DFT results

At the HSE06 ΔSCF on r2SCAN geometries level, an O atom (neighbours Ga at 1.85 Å (which has 4 O), In at 2.09 Å (5 O), In at 2.23 Å (5 O); 2.83 Å from the defect) at an O vacancy (charge +2; the missing O was bonded to 3 In and 1 Ga; nearest metals In at 2.2 Å, Ga at 2.2 Å, In at 2.4 Å, In at 2.9 Å and Zn at 3.5 Å) in glassy InGaZnO4 (remark: not checked against measurements; a learned potential made the glass; without the cell's charged background, about 0.2 eV higher per unit of positive charge) shows a core-level O 1s binding-energy shift (relative to its element's mean in the defect-free film) of 0.42 eV.